orthorhombic Ti<sub>3</sub>GeO<sub>8</sub> (Cmmm, No. 65) by DFT-r2SCAN => density 4.70 g/cm³, energy above competing phases 32 meV/atom, cohesive energy 6.31 eV/atom